Simulation summary

Crystal	System	Theory	Remark	Result
clean NiSi(010) slab (Miller indices referred to the Pnma cell with b shortest)	surface Ni atom (bonded to 5 Si, and to Al of the adsorbate; 0.1 Å below the adsorbate-free surface's top heavy atom) beside reacted AlMe3 (split into C2H6Al (on Ni and Si) and CH3 (on Si)), θ = 0.89 nm⁻²	r²SCAN ΔSCF on r²SCAN+rVV10 geometries	its lab check passed, but had no case like this; the thin slab distorts; the surface is metastable, as it has a lower form; its calibration, in a metal, may not carry over; other products may be lower	core-level Ni 2p3/2 binding energy (from the Fermi level, calibrated to one measured line) 853.15 eV
pristine NiAl(110)	surface Ni atom (bonded to 6 Al and 4 Ni, and to C of the adsorbate; level with the adsorbate-free surface's top heavy atom; Ni-Al 2.50 to 2.55 Å, Ni-Ni 2.81 to 2.91 Å, Ni-adsorbate C 1.75 Å) beside reacted W(CO)6 (split into C5O5W (on Al and Ni) and CO (on Ni)), θ = 1.08 nm⁻²	r²SCAN ΔSCF on r²SCAN+rVV10 geometries	its lab check passed, but had no case like this; other products may be lower	core-level Ni 2p3/2 binding energy (from the Fermi level, calibrated to one measured line) 853.73 eV; core-level Ni 2p3/2 binding-energy shift (relative to the substrate's own line) 0.86 eV; initial-state part of the Ni 2p3/2 shift (relative to the substrate's own line) 0.94 eV; final-state (screening) part of the Ni 2p3/2 shift (relative to the substrate's own line) -0.08 eV